Relaxed structures from a DFT study of a Si vacancy near the interface of pseudomorphic Si on Si0.75Ge0.25(001)

They can include metastable forms and reference structures, such as a clean host or a free molecule. Learned potentials proposed many of the starting structures, and made any amorphous part.

A periodic cell (Ge30Si209, charge -2), relaxed in HSE06:
239
Lattice="12.287 0 0 0 12.287 0 0 0 32.6992" pbc="T T T"
Si 7.995 0.59 0.697
Si 11.677 1.858 0.702
Si 3.071 3.046 0.72
Si 6.747 4.314 0.698
Ge 10.444 5.51 0.725
Si 1.852 6.733 0.715
Si 5.525 7.987 0.713
Ge 9.21 9.207 0.723
Ge 0.641 10.391 0.7
Si 4.317 11.658 0.725
Ge 0.019 0.01 2.096
Si 3.7 1.209 2.086
Ge 7.382 2.449 2.091
Si 11.074 3.647 2.114
Si 2.432 4.879 2.063
Si 6.168 6.151 2.058
Si 9.847 7.361 2.127
Si 1.249 8.541 2.113
Si 4.911 9.812 2.094
Si 8.556 11.065 2.097
Ge 4.295 5.523 3.438
Si 7.992 6.75 3.438
Si 1.893 0.59 3.471
Si 5.527 1.784 3.468
Si 9.255 3.03 3.486
Si 0.615 4.292 3.46
Si 11.697 7.943 3.478
Si 3.078 9.197 3.466
Si 6.743 10.422 3.469
Ge 10.411 11.651 3.506
Si 3.653 7.362 4.837
Si 7.377 8.565 4.795
Si 11.088 9.769 4.832
Si 2.503 11.047 4.824
Si 6.152 12.258 4.845
Si 9.812 1.225 4.904
Ge 1.23 2.432 4.867
Ge 4.921 3.632 4.877
Ge 8.618 4.899 4.856
Si 0.013 6.108 4.854
Si 7.965 0.601 6.234
Si 10.491 5.485 6.248
Si 1.852 6.707 6.216
Ge 5.54 7.92 6.201
Ge 9.241 9.123 6.21
Ge 0.645 10.422 6.222
Si 4.312 11.684 6.205
Si 11.651 1.813 6.266
Si 3.067 3.044 6.283
Si 6.778 4.255 6.262
Si 3.701 1.201 7.612
Si 7.376 2.422 7.615
Si 11.073 3.655 7.627
Si 2.467 4.889 7.616
Si 6.144 6.069 7.619
Si 9.841 7.274 7.63
Si 1.241 8.529 7.582
Ge 4.933 9.829 7.606
Ge 8.619 11.021 7.629
Si 0.014 12.28 7.625
Si 1.861 0.595 8.973
Si 5.534 1.831 8.975
Si 9.222 3.023 8.973
Si 0.635 4.268 8.986
Si 4.316 5.445 8.985
Si 7.989 6.671 8.957
Ge 11.708 7.925 9.022
Ge 3.051 9.157 9.013
Si 6.772 10.373 9.025
Si 10.495 11.64 9.002
Si 9.836 1.183 10.328
Si 1.283 2.441 10.329
Si 8.571 4.853 10.319
Si 2.41 11.038 10.343
Si 4.923 3.635 10.381
Si 0.1 6.067 10.423
Ge 3.715 7.26 10.438
Ge 7.358 8.482 10.418
Si 11.077 9.81 10.387
Ge 6.176 12.26 10.359
Si 8.039 0.606 11.737
Ge 11.709 1.781 11.699
Si 3.074 3.032 11.743
Si 6.773 4.268 11.731
Ge 10.426 5.531 11.684
Si 9.233 9.214 11.734
Si 0.64 10.376 11.744
Ge 4.264 11.611 11.739
Si 1.924 6.588 11.886
Si 5.551 7.764 11.895
Si 3.693 1.204 13.092
Si 7.361 2.427 13.061
Ge 11.047 3.666 13.117
Si 9.806 7.387 13.079
Si 1.304 8.53 13.091
Ge 4.936 9.716 13.146
Si 8.611 11.048 13.087
Si 0.032 12.209 13.106
Si 2.664 4.766 13.316
Si 6.085 5.89 13.33
Si 1.874 0.537 14.437
Si 9.142 3.113 14.447
Si 0.66 4.251 14.424
Si 7.986 6.768 14.435
Ge 11.681 7.994 14.441
Si 10.449 11.658 14.436
Ge 5.427 2.139 14.486
Si 3.107 9.024 14.537
Si 6.776 10.5 14.478
Si 4.576 4.748 15.148
Si 6.091 0.111 15.746
Ge 9.79 1.246 15.802
Ge 1.246 2.419 15.833
Si 8.584 4.964 15.823
Ge 0.051 6.1 15.841
Si 7.365 8.622 15.802
Si 11.051 9.857 15.827
Si 2.483 10.971 15.797
Si 3.787 7.104 15.854
Si 3.185 3.333 16.932
Si 6.55 4.476 16.921
Si 4.291 11.738 17.122
Si 7.896 0.66 17.154
Si 11.647 1.859 17.194
Si 10.425 5.534 17.177
Si 1.893 6.794 17.221
Si 5.516 8.035 17.17
Si 9.198 9.243 17.16
Si 0.614 10.472 17.161
Si 3.699 1.403 18.349
Si 7.256 2.604 18.358
Si 12.282 0.027 18.516
Si 11.035 3.708 18.53
Si 2.441 4.926 18.52
Si 6.157 6.196 18.497
Si 9.824 7.399 18.514
Si 1.223 8.641 18.521
Si 4.907 9.9 18.489
Si 8.57 11.104 18.497
Si 1.878 0.712 19.776
Si 5.507 1.911 19.791
Si 9.127 3.12 19.788
Si 4.299 5.571 19.841
Si 10.423 11.704 19.85
Si 0.599 4.33 19.871
Si 7.979 6.794 19.867
Si 11.665 8.019 19.863
Si 3.074 9.27 19.851
Si 6.744 10.482 19.859
Si 6.129 0.065 21.17
Si 9.783 1.279 21.165
Si 1.22 2.486 21.2
Si 4.906 3.725 21.191
Si 8.588 4.942 21.202
Si 12.277 6.174 21.215
Si 3.683 7.411 21.197
Si 7.364 8.639 21.212
Si 11.041 9.865 21.208
Si 2.465 11.14 21.163
Si 7.968 0.647 22.544
Si 11.645 1.873 22.529
Si 3.067 3.104 22.55
Si 0.617 10.497 22.528
Si 4.299 11.72 22.539
Si 6.747 4.324 22.556
Si 10.433 5.55 22.559
Si 1.841 6.793 22.554
Si 5.522 8.016 22.559
Si 9.206 9.245 22.568
Si 12.268 0.034 23.895
Si 3.68 1.261 23.906
Si 7.366 2.482 23.91
Si 11.054 3.707 23.907
Si 2.454 4.944 23.907
Si 6.137 6.168 23.911
Si 9.821 7.393 23.912
Si 1.226 8.645 23.893
Si 4.909 9.868 23.898
Si 8.588 11.092 23.909
Si 1.832 0.64 25.253
Si 5.525 1.861 25.264
Si 9.213 3.086 25.264
Si 0.613 4.32 25.261
Si 4.297 5.547 25.264
Si 7.982 6.773 25.268
Si 11.673 8.011 25.254
Si 3.068 9.244 25.254
Si 6.75 10.466 25.263
Si 10.437 11.694 25.262
Si 6.137 0.016 26.621
Si 9.828 1.245 26.625
Si 1.227 2.477 26.619
Si 4.913 3.701 26.619
Si 8.598 4.925 26.621
Si 12.285 6.163 26.614
Si 3.682 7.394 26.61
Si 7.369 8.617 26.616
Si 11.053 9.847 26.616
Si 2.45 11.082 26.611
Si 7.982 0.621 27.976
Si 11.676 1.855 27.978
Si 3.074 3.081 27.975
Si 6.755 4.304 27.977
Si 10.444 5.535 27.971
Si 1.845 6.771 27.969
Si 5.527 7.993 27.967
Si 9.213 9.225 27.973
Si 0.614 10.454 27.969
Si 4.294 11.684 27.974
Si 0.006 0.007 29.329
Si 3.686 1.238 29.335
Si 7.367 2.458 29.335
Si 11.06 3.694 29.337
Si 2.46 4.925 29.326
Si 6.135 6.146 29.326
Si 9.824 7.374 29.324
Si 1.232 8.61 29.326
Si 4.915 9.832 29.321
Si 8.6 11.066 29.332
Si 1.848 0.612 30.691
Si 5.528 1.841 30.699
Si 9.213 3.065 30.688
Si 0.626 4.303 30.687
Si 4.298 5.529 30.693
Si 7.978 6.756 30.678
Si 11.673 7.979 30.671
Si 3.084 9.208 30.683
Si 6.754 10.443 30.682
Si 10.45 11.678 30.681
Si 1.234 2.455 32.047
Si 8.575 4.906 32.028
Si 0.022 6.149 32.036
Si 7.344 8.589 32.032
Si 11.058 9.82 32.011
Si 2.501 11.056 32.032
Si 9.837 1.224 32.051
Si 4.904 3.682 32.056
Si 3.686 7.367 32.057
Si 6.147 12.278 32.051

A periodic cell (Ge30Si209, charge -1, net moment 1 μB), relaxed in HSE06:
239
Lattice="12.287 0 0 0 12.287 0 0 0 32.6992" pbc="T T T"
Si 7.994 0.591 0.697
Si 11.676 1.859 0.704
Si 3.07 3.047 0.721
Si 6.747 4.314 0.698
Ge 10.444 5.511 0.727
Si 1.851 6.733 0.718
Si 5.526 7.987 0.714
Ge 9.211 9.207 0.725
Ge 0.64 10.391 0.702
Si 4.315 11.66 0.725
Ge 0.013 0.009 2.097
Si 3.693 1.21 2.087
Ge 7.378 2.449 2.089
Si 11.069 3.647 2.117
Si 2.427 4.879 2.066
Si 6.165 6.151 2.058
Si 9.843 7.361 2.128
Si 1.243 8.541 2.116
Si 4.904 9.813 2.092
Si 8.551 11.065 2.096
Ge 4.289 5.527 3.437
Si 7.986 6.751 3.438
Si 1.883 0.596 3.472
Si 5.52 1.79 3.464
Si 9.247 3.031 3.486
Si 0.607 4.296 3.464
Si 11.69 7.946 3.481
Si 3.07 9.201 3.466
Si 6.734 10.427 3.464
Ge 10.402 11.653 3.506
Si 3.642 7.365 4.835
Si 7.361 8.57 4.787
Si 11.074 9.772 4.833
Si 2.491 11.053 4.822
Si 6.141 12.264 4.839
Si 9.8 1.226 4.906
Ge 1.214 2.435 4.872
Ge 4.91 3.635 4.873
Ge 8.609 4.9 4.854
Si 0.001 6.111 4.859
Si 7.949 0.607 6.232
Si 1.84 6.717 6.217
Ge 5.526 7.927 6.196
Ge 9.217 9.129 6.203
Ge 0.629 10.435 6.22
Si 4.3 11.695 6.197
Si 11.632 1.818 6.273
Si 3.054 3.05 6.279
Si 6.764 4.261 6.258
Si 10.476 5.487 6.253
Si 12.282 0 7.633
Si 3.686 1.208 7.608
Si 7.359 2.431 7.612
Si 11.047 3.658 7.64
Si 2.447 4.894 7.612
Si 6.124 6.074 7.613
Si 9.802 7.278 7.621
Si 1.224 8.545 7.575
Ge 4.921 9.842 7.592
Ge 8.598 11.026 7.625
Si 1.848 0.606 8.972
Si 5.519 1.838 8.97
Si 9.19 3.03 8.99
Si 0.619 4.272 8.986
Si 4.295 5.453 8.976
Si 7.956 6.668 8.965
Ge 11.666 7.95 8.986
Ge 3.037 9.193 8.998
Si 6.75 10.384 9.022
Si 10.464 11.65 9.003
Si 9.808 1.188 10.337
Si 1.274 2.446 10.339
Si 8.517 4.853 10.348
Si 4.899 3.641 10.373
Si 0.025 6.092 10.37
Ge 3.688 7.286 10.401
Ge 7.335 8.491 10.415
Si 11.046 9.816 10.378
Si 2.404 11.065 10.354
Ge 6.168 12.275 10.356
Ge 11.691 1.785 11.691
Ge 10.387 5.535 11.679
Si 9.211 9.204 11.736
Si 0.608 10.411 11.722
Si 8.015 0.607 11.757
Si 3.076 3.034 11.754
Si 6.717 4.232 11.774
Si 1.828 6.689 11.782
Ge 4.26 11.673 11.751
Si 5.501 7.8 11.876
Si 7.321 2.397 13.124
Ge 11.008 3.663 13.096
Si 2.459 4.856 13.146
Si 9.749 7.365 13.09
Si 1.239 8.576 13.071
Ge 4.924 9.758 13.135
Si 8.613 11.039 13.088
Si 0.024 12.228 13.103
Si 3.738 1.254 13.167
Si 6.026 5.918 13.313
Si 1.873 0.579 14.425
Si 9.144 3.07 14.448
Si 0.589 4.279 14.417
Ge 11.636 7.999 14.438
Si 10.456 11.65 14.436
Si 7.941 6.705 14.479
Si 3.04 9.163 14.486
Si 6.805 10.425 14.476
Ge 5.492 2.058 14.69
Si 4.13 5.231 14.817
Ge 9.84 1.232 15.813
Ge 1.301 2.476 15.793
Si 8.586 4.892 15.832
Ge 0.018 6.119 15.842
Si 3.665 7.329 15.843
Si 7.379 8.576 15.815
Si 11.05 9.858 15.835
Si 2.474 11.046 15.808
Si 6.171 12.284 15.764
Si 3.309 3.416 16.803
Si 6.725 4.265 17.121
Si 4.335 11.711 17.123
Si 7.968 0.59 17.179
Si 11.712 1.874 17.19
Si 10.419 5.511 17.191
Si 1.848 6.825 17.233
Si 5.522 7.995 17.16
Si 9.215 9.211 17.172
Si 0.62 10.482 17.163
Si 3.788 1.431 18.293
Si 0.035 0.037 18.518
Si 7.398 2.473 18.495
Si 11.079 3.698 18.536
Si 2.509 4.946 18.465
Si 6.151 6.129 18.482
Si 9.835 7.374 18.523
Si 1.219 8.663 18.542
Si 4.923 9.864 18.501
Si 8.618 11.059 18.526
Si 1.939 0.73 19.742
Si 5.547 1.879 19.821
Si 0.664 4.319 19.835
Si 9.233 3.076 19.867
Si 4.319 5.557 19.855
Si 7.984 6.763 19.856
Si 11.675 8.006 19.876
Si 3.09 9.255 19.864
Si 6.767 10.455 19.866
Si 10.471 11.689 19.865
Si 6.149 0.03 21.19
Si 9.848 1.238 21.219
Si 1.266 2.481 21.187
Si 4.935 3.708 21.199
Si 8.614 4.924 21.209
Si 0.034 6.156 21.2
Si 3.704 7.4 21.209
Si 7.382 8.611 21.215
Si 11.072 9.852 21.223
Si 2.502 11.146 21.152
Si 11.706 1.857 22.548
Si 0.654 10.495 22.527
Si 7.994 0.629 22.556
Si 3.095 3.093 22.557
Si 6.773 4.312 22.563
Si 10.469 5.539 22.55
Si 1.865 6.78 22.562
Si 5.543 8.002 22.57
Si 9.226 9.232 22.569
Si 4.321 11.702 22.556
Si 0.021 0.019 23.911
Si 3.702 1.25 23.916
Si 7.386 2.468 23.916
Si 11.081 3.697 23.907
Si 2.475 4.932 23.914
Si 6.158 6.154 23.918
Si 9.85 7.382 23.909
Si 1.253 8.639 23.894
Si 4.927 9.851 23.911
Si 8.606 11.075 23.917
Si 1.86 0.629 25.27
Si 5.544 1.853 25.272
Si 9.235 3.078 25.263
Si 0.632 4.314 25.267
Si 4.316 5.538 25.271
Si 8.007 6.764 25.267
Si 11.695 8.009 25.254
Si 3.088 9.232 25.266
Si 6.767 10.455 25.272
Si 10.459 11.687 25.263
Si 6.152 0.007 26.628
Si 9.844 1.237 26.625
Si 1.242 2.47 26.625
Si 4.927 3.692 26.625
Si 8.614 4.917 26.621
Si 0.015 6.16 26.616
Si 3.698 7.383 26.618
Si 7.386 8.606 26.62
Si 11.07 9.841 26.619
Si 2.47 11.07 26.623
Si 7.996 0.617 27.978
Si 11.687 1.85 27.981
Si 3.086 3.077 27.981
Si 6.77 4.299 27.979
Si 10.457 5.532 27.972
Si 1.857 6.765 27.975
Si 5.542 7.986 27.971
Si 9.227 9.221 27.976
Si 0.627 10.449 27.975
Si 4.309 11.677 27.983
Si 0.013 0.002 29.332
Si 3.694 1.232 29.34
Si 7.376 2.454 29.337
Si 11.068 3.691 29.339
Si 2.468 4.92 29.331
Si 6.145 6.14 29.33
Si 9.833 7.369 29.326
Si 1.24 8.605 29.331
Si 4.926 9.824 29.326
Si 8.609 11.061 29.334
Si 1.853 0.61 30.694
Si 5.534 1.839 30.701
Si 9.219 3.064 30.69
Si 0.631 4.3 30.69
Si 4.305 5.526 30.696
Si 7.985 6.754 30.68
Si 11.679 7.976 30.675
Si 3.091 9.205 30.687
Si 6.762 10.441 30.686
Si 10.457 11.676 30.684
Si 1.235 2.452 32.049
Si 8.578 4.904 32.03
Si 0.024 6.146 32.039
Si 7.347 8.586 32.034
Si 11.06 9.818 32.013
Si 2.503 11.054 32.034
Si 9.839 1.222 32.053
Si 4.906 3.68 32.058
Si 3.688 7.364 32.06
Si 6.149 12.276 32.053

A periodic cell (Ge60Si419, charge +2), relaxed in HSE06:
479
Lattice="12.287 12.287 0 -12.287 12.287 0 0 0 32.6992" pbc="T T T"
Si -0.616 1.872 0.689
Ge -1.848 5.524 0.712
Si 1.847 6.746 0.705
Si -6.767 7.999 0.704
Si 5.52 8.001 0.703
Ge -3.082 9.219 0.711
Ge 9.205 9.22 0.711
Ge 0.636 10.404 0.687
Si -7.977 11.671 0.713
Si 4.309 11.674 0.713
Si -4.299 12.89 0.683
Si 7.988 12.892 0.684
Si -0.616 14.16 0.689
Si -9.221 15.346 0.707
Si 3.065 15.347 0.709
Si -5.546 16.615 0.685
Si 6.741 16.615 0.687
Ge -1.847 17.813 0.712
Si 1.847 19.033 0.707
Ge 0.636 22.69 0.688
Si 2.427 4.894 2.046
Si -6.124 6.167 2.043
Si 6.164 6.167 2.04
Si 2.428 17.182 2.049
Ge 0.013 0.025 2.075
Si -1.217 3.664 2.095
Si -2.445 7.377 2.109
Si 1.243 8.557 2.096
Si -7.384 9.828 2.078
Si 4.902 9.83 2.075
Si -3.738 11.08 2.076
Si 8.549 11.081 2.076
Ge 0.014 12.313 2.075
Si -8.594 13.512 2.067
Si 3.693 13.514 2.07
Ge -4.909 14.753 2.069
Ge 7.378 14.753 2.071
Si -1.216 15.954 2.094
Si -2.444 19.666 2.11
Si 1.243 20.844 2.099
Si 0.608 4.315 3.438
Ge 4.288 5.548 3.414
Si -4.301 6.773 3.417
Si -9.218 9.22 3.447
Si 3.068 9.222 3.444
Si -5.554 10.448 3.443
Si 6.731 10.45 3.441
Si -10.404 12.902 3.446
Si 1.881 12.904 3.448
Si -6.767 14.097 3.439
Si 5.52 14.1 3.442
Si 0.607 16.603 3.44
Ge 4.288 17.835 3.418
Si -4.301 19.061 3.414
Si -3.038 3.055 3.46
Si -0.598 7.967 3.455
Ge -1.886 11.676 3.476
Ge 10.401 11.676 3.478
Si -3.038 15.343 3.455
Si -0.597 20.255 3.46
Ge 1.22 2.456 4.838
Ge -3.674 4.923 4.826
Si 0.005 6.133 4.825
Si 3.644 7.388 4.808
Si -4.922 8.593 4.762
Si 7.364 8.596 4.756
Si -1.211 9.798 4.797
Si -9.796 11.076 4.794
Si 2.491 11.077 4.794
Si -6.143 12.289 4.81
Si 6.145 12.29 4.811
Ge 1.22 14.747 4.843
Ge -7.373 15.945 4.844
Ge 4.914 15.946 4.849
Ge -3.674 17.21 4.822
Si 0.005 18.421 4.83
Si 3.644 19.674 4.813
Si -1.211 22.088 4.802
Si -2.477 13.544 4.866
Si 9.809 13.54 4.872
Si -0.645 1.843 6.237
Si 3.058 3.075 6.245
Si -1.804 5.515 6.216
Si 1.839 6.745 6.183
Ge -6.755 7.954 6.168
Ge 5.531 7.957 6.162
Ge -3.062 9.161 6.168
Ge 0.625 10.468 6.182
Si -7.986 11.722 6.162
Si 4.301 11.729 6.162
Si -4.327 12.933 6.183
Si 7.957 12.933 6.192
Si -0.65 14.131 6.237
Si -5.517 16.575 6.222
Si 6.771 16.578 6.229
Si -1.809 17.8 6.217
Si 1.839 19.03 6.189
Ge -3.068 21.449 6.166
Ge 0.628 22.753 6.19
Si 3.058 15.365 6.25
Si 1.219 8.577 7.53
Ge 4.929 9.878 7.547
Si 1.22 20.863 7.537
Si -0.001 0.033 7.604
Si -1.227 3.684 7.594
Si 2.452 4.922 7.569
Si -2.47 7.308 7.578
Ge -7.36 9.876 7.552
Ge -3.668 11.078 7.566
Ge 8.619 11.071 7.574
Si -0.001 12.318 7.598
Si -8.599 13.523 7.571
Si 3.691 13.525 7.575
Si -4.915 14.749 7.571
Si 7.372 14.75 7.577
Si -1.229 15.975 7.598
Si 2.453 17.21 7.58
Si -6.15 18.392 7.57
Si 6.138 18.392 7.582
Si -2.473 19.6 7.574
Si 0.627 4.307 8.946
Si 4.301 5.493 8.922
Si -4.307 6.709 8.922
Ge 3.031 9.24 8.935
Si -5.513 10.449 8.944
Si -10.43 12.923 8.942
Si 1.85 12.926 8.934
Si -6.758 14.15 8.918
Si 5.528 14.162 8.927
Si -3.082 15.339 8.946
Si 9.213 15.347 8.945
Si 0.62 16.591 8.948
Si 4.302 17.78 8.937
Si -4.316 18.989 8.918
Ge 3.034 21.513 8.946
Ge -0.616 7.993 8.954
Si 6.763 10.451 8.955
Si -1.814 11.683 8.968
Si 10.473 11.683 8.976
Ge -0.626 20.273 8.951
Si 1.257 2.484 10.299
Si -3.723 4.887 10.291
Si 0.028 6.12 10.326
Ge 3.691 7.337 10.321
Ge -4.906 8.581 10.314
Ge 7.394 8.569 10.318
Si -9.894 11.085 10.311
Si 2.396 11.092 10.309
Ge -6.113 12.312 10.312
Ge 6.177 12.32 10.316
Si -2.462 13.508 10.306
Si 9.821 13.512 10.305
Si 1.269 14.763 10.296
Si -7.376 15.964 10.3
Si 4.914 15.966 10.322
Si -3.717 17.183 10.293
Si 0.03 18.418 10.321
Ge 3.692 19.621 10.346
Si -1.233 22.137 10.349
Si -1.234 9.855 10.35
Ge -0.584 1.808 11.678
Ge -1.871 5.569 11.667
Si 1.847 6.761 11.73
Si -6.738 7.943 11.724
Si 5.513 7.951 11.735
Si -3.068 9.249 11.707
Si 9.218 9.248 11.716
Si 0.611 10.445 11.694
Ge -8.027 11.676 11.685
Ge 4.257 11.698 11.685
Si -4.259 12.914 11.711
Si 8.029 12.926 11.72
Ge -0.585 14.098 11.672
Si -9.186 15.36 11.695
Si 3.075 15.372 11.688
Si -5.552 16.554 11.683
Si 6.752 16.585 11.685
Ge -1.869 17.841 11.667
Si 1.825 19.018 11.725
Si 0.609 22.719 11.701
Si 2.39 4.881 13.019
Si 1.235 8.612 13.046
Si -4.882 14.755 13.047
Si 7.399 14.77 13.046
Si -6.042 18.429 13.017
Si -2.502 19.689 13.05
Si 1.245 20.884 13.043
Ge -1.227 3.695 13.082
Si -2.509 7.412 13.062
Ge -7.368 9.798 13.104
Ge 4.932 9.821 13.105
Si -3.679 11.074 13.074
Si 8.612 11.079 13.075
Si 0.012 12.246 13.085
Si -8.652 13.523 13.068
Si 3.649 13.544 13.07
Ge -1.221 15.975 13.098
Si 2.474 17.195 13.071
Si 6.15 18.406 13.08
Si 0.008 24.526 13.085
Si -4.316 6.774 14.441
Ge -0.637 8.025 14.423
Si 3.055 9.166 14.438
Si -1.838 11.663 14.427
Si 10.449 11.663 14.434
Si -10.448 12.856 14.432
Si 1.852 12.852 14.425
Ge 5.533 14.14 14.44
Ge -6.77 14.162 14.41
Si 0.662 16.576 14.436
Si 4.303 17.816 14.44
Ge -0.63 20.299 14.431
Si -3.105 3.11 14.461
Si 0.662 4.299 14.471
Si -5.501 10.469 14.456
Si 6.8 10.464 14.465
Si -3.102 15.387 14.45
Si -4.308 19.05 14.474
Si 3.041 21.471 14.466
Ge 1.231 2.421 15.827
Si -3.703 4.944 15.813
Ge -0.004 6.138 15.836
Si -4.913 8.616 15.807
Si 7.391 8.619 15.809
Si -1.247 9.867 15.829
Si -9.838 11.037 15.805
Si 2.46 11.029 15.814
Si -6.153 12.28 15.834
Si 6.144 12.271 15.828
Ge -2.475 13.518 15.814
Ge 9.805 13.52 15.815
Ge 1.249 14.715 15.825
Si -7.367 16.002 15.836
Si 4.918 16.006 15.826
Si -3.679 17.214 15.815
Ge 0.026 18.408 15.835
Si 3.691 19.648 15.81
Si -1.24 22.149 15.829
Si 3.674 7.407 15.869
Si -0.634 1.843 17.219
Si 3.085 3.114 17.179
Si -1.88 5.517 17.198
Si 1.869 6.731 17.202
Si -6.756 7.997 17.157
Si 5.561 7.971 17.157
Si -3.079 9.221 17.172
Si 0.611 10.45 17.165
Si -8.002 11.668 17.159
Si 4.296 11.659 17.161
Si -4.337 12.896 17.193
Si 7.951 12.891 17.203
Si -0.619 14.13 17.209
Si 3.109 15.366 17.195
Si -5.529 16.64 17.159
Si 6.756 16.605 17.175
Si -1.856 17.804 17.197
Si 1.884 19.05 17.204
Si -3.065 21.505 17.181
Si 0.611 22.739 17.174
Si -6.145 6.158 18.525
Si 6.148 6.156 18.549
Si -2.464 7.379 18.529
Si 1.24 8.619 18.524
Si -7.375 9.83 18.521
Si 4.901 9.826 18.519
Si -3.698 11.054 18.535
Si 8.594 11.052 18.538
Si 0.001 12.284 18.539
Si 12.284 12.283 18.54
Si -8.581 13.519 18.515
Si 3.696 13.509 18.528
Si -4.938 14.752 18.518
Si 7.363 14.755 18.53
Si -1.234 15.972 18.547
Si 2.469 17.199 18.546
Si -2.454 19.661 18.532
Si 1.234 20.896 18.529
Si -1.243 3.689 18.55
Si 2.464 4.913 18.569
Si 0.604 4.303 19.896
Si 4.308 5.535 19.901
Si -4.306 6.766 19.883
Si -0.612 7.98 19.871
Si -9.214 9.225 19.881
Si 3.075 9.213 19.884
Si -5.539 10.443 19.882
Si 6.755 10.43 19.88
Si -1.848 11.669 19.879
Si 10.44 11.668 19.888
Si -10.443 12.918 19.871
Si 1.848 12.902 19.879
Si -6.762 14.14 19.884
Si 5.53 14.129 19.886
Si -3.086 15.365 19.878
Si 9.202 15.356 19.892
Si 0.616 16.591 19.886
Si 4.309 17.822 19.888
Si -4.291 19.053 19.892
Si -0.608 20.274 19.88
Si 1.227 2.46 21.237
Si -3.693 4.919 21.234
Si -0.001 6.15 21.238
Si 3.686 7.377 21.244
Si -4.92 8.604 21.236
Si 7.37 8.601 21.242
Si -1.227 9.828 21.227
Si -9.822 11.071 21.226
Si 2.46 11.063 21.233
Si -6.144 12.289 21.232
Si 6.141 12.282 21.23
Si -2.468 13.514 21.226
Si 9.825 13.512 21.236
Si 1.229 14.745 21.232
Si -7.371 15.975 21.245
Si 4.915 15.974 21.235
Si -3.689 17.204 21.237
Si 0.002 18.434 21.234
Si 3.687 19.666 21.233
Si -1.229 22.114 21.234
Si -0.618 1.842 22.584
Si 3.068 3.076 22.588
Si -1.848 5.531 22.583
Si 1.84 6.762 22.59
Si -6.76 7.989 22.587
Si 5.529 7.988 22.593
Si -3.071 9.214 22.581
Si 9.217 9.216 22.588
Si 0.613 10.445 22.58
Si -7.987 11.681 22.584
Si 4.302 11.673 22.585
Si -4.302 12.9 22.584
Si 7.985 12.893 22.585
Si -0.62 14.133 22.576
Si 3.07 15.362 22.583
Si -5.527 16.588 22.592
Si 6.756 16.587 22.587
Si -1.841 17.817 22.583
Si 1.844 19.05 22.584
Si 0.616 22.739 22.577
Si -0.001 0.002 23.935
Si -1.23 3.688 23.933
Si 2.454 4.918 23.938
Si -6.146 6.144 23.935
Si 6.142 6.144 23.94
Si -2.459 7.372 23.935
Si 1.226 8.606 23.937
Si -7.372 9.834 23.933
Si 4.914 9.833 23.938
Si -3.684 11.058 23.933
Si 8.601 11.057 23.94
Si -0.005 12.29 23.929
Si -8.602 13.52 23.936
Si 3.684 13.519 23.932
Si -4.914 14.742 23.937
Si 7.37 14.741 23.932
Si -1.23 15.974 23.933
Si 2.456 17.205 23.933
Si -2.458 19.658 23.935
Si 1.23 20.895 23.931
Si 0.611 4.303 25.287
Si 4.298 5.53 25.287
Si -4.302 6.757 25.285
Si -0.617 7.988 25.286
Si -9.216 9.221 25.282
Si 3.07 9.22 25.285
Si -5.529 10.444 25.283
Si 6.757 10.443 25.288
Si -1.843 11.675 25.286
Si 10.444 11.674 25.288
Si -10.446 12.905 25.285
Si 1.839 12.905 25.28
Si -6.758 14.13 25.285
Si 5.527 14.129 25.283
Si -3.071 15.357 25.286
Si 9.214 15.356 25.283
Si 0.614 16.59 25.283
Si 4.299 17.817 25.283
Si -4.299 19.044 25.288
Si -0.614 20.277 25.283
Si 1.228 2.461 26.637
Si -3.69 4.911 26.634
Si -0.003 6.146 26.638
Si 3.684 7.375 26.633
Si -4.914 8.6 26.633
Si 7.373 8.6 26.636
Si -1.23 9.832 26.636
Si -9.83 11.063 26.634
Si 2.455 11.064 26.633
Si -6.145 12.287 26.635
Si 6.14 12.287 26.636
Si -2.457 13.517 26.639
Si 9.829 13.517 26.64
Si 1.228 14.748 26.634
Si -7.373 15.973 26.635
Si 4.913 15.973 26.632
Si -3.688 17.198 26.637
Si -0.001 18.433 26.634
Si 3.684 19.662 26.63
Si -1.228 22.118 26.637
Si -0.613 1.847 27.99
Si 3.073 3.074 27.986
Si -1.848 5.525 27.985
Si 1.843 6.761 27.985
Si -6.759 7.984 27.979
Si 5.529 7.984 27.98
Si -3.073 9.218 27.986
Si 9.215 9.217 27.987
Si 0.615 10.447 27.984
Si -7.988 11.674 27.987
Si 4.297 11.676 27.986
Si -4.304 12.902 27.986
Si 7.982 12.902 27.986
Si -0.612 14.134 27.989
Si 3.073 15.361 27.984
Si -5.533 16.584 27.987
Si 6.753 16.584 27.986
Si -1.845 17.814 27.985
Si 1.844 19.049 27.982
Si 0.617 22.733 27.984
Si -1.23 3.688 29.344
Si 2.459 4.919 29.334
Si 6.135 6.141 29.334
Si -2.465 7.369 29.331
Si 1.232 8.605 29.335
Si -7.37 9.826 29.327
Si 4.916 9.827 29.328
Si -3.688 11.062 29.338
Si 8.599 11.062 29.338
Si -12.282 12.289 29.334
Si 0.005 12.29 29.334
Si -8.601 13.52 29.339
Si 3.686 13.521 29.339
Si -4.921 14.741 29.339
Si 7.365 14.742 29.339
Si -1.229 15.975 29.343
Si 2.459 17.206 29.332
Si 6.134 18.428 29.332
Si -2.463 19.656 29.331
Si 1.233 20.891 29.334
Si 0.621 4.304 30.687
Si 4.295 5.531 30.694
Si -4.313 6.758 30.678
Si -0.617 7.981 30.672
Si -9.204 9.21 30.684
Si 3.082 9.211 30.684
Si -5.535 10.445 30.683
Si 6.752 10.446 30.683
Si -1.839 11.681 30.681
Si 10.448 11.681 30.681
Si -10.441 12.902 30.69
Si 1.845 12.903 30.69
Si -6.762 14.131 30.698
Si 5.524 14.132 30.698
Si -3.078 15.355 30.688
Si 9.208 15.355 30.688
Si 0.622 16.592 30.687
Si 4.295 17.818 30.694
Si -4.312 19.046 30.679
Si -0.616 20.269 30.672
Si 1.231 2.46 32.04
Si -3.715 4.912 32.023
Si 0.019 6.154 32.031
Si -4.946 8.594 32.027
Si 7.341 8.595 32.027
Si -1.233 9.826 32.005
Si -9.789 11.061 32.026
Si 2.498 11.063 32.025
Si -6.145 12.283 32.044
Si 6.142 12.285 32.044
Si -2.454 13.517 32.045
Si 9.833 13.517 32.045
Si 1.232 14.748 32.04
Si -7.386 15.975 32.049
Si -3.714 17.199 32.023
Si 0.021 18.442 32.031
Si -1.232 22.113 32.005
Si 3.683 7.372 32.052
Si 4.901 15.975 32.05
Si 3.684 19.659 32.053
